* clean α-Al$_{2}$O$_{3}$(0001) surface, etch step CF3I(g) → CF3 (on 1 O) + I (on 1 Al), with the surface's O-Al and O-Al formed (CF3I breaking its C-I bond), 1.37 nm² cell: rev-vdW-DF2//r²SCAN+rVV10 (remark: not checked against measurements; the saddle may be that of another motion) activation barrier (from the adsorbed state) 2.01 eV, transition-state energy (relative to the separated reactants) 1.44 eV, reverse barrier 2.76 eV
* V_S–O complex near the a-HfO$_{2}$/1L-WS$_{2}$ interface, 1.5 Å into the monolayer WS2 from interface 1: HSE06+D3(BJ) (remark: one site in one model; not checked against measurements) binding energy (positive if bound) relative to a free O atom (charge 0 before and after) 7.17 eV, binding energy (positive if bound) relative to a free O atom (Fermi level at the VBM of monolayer WS2) 7.17 eV, binding energy (positive if bound) relative to a free O atom (Fermi level at mid-gap of monolayer WS2) 7.17 eV, binding energy (positive if bound) relative to a free O atom (Fermi level at the CBM of monolayer WS2) 6.63 eV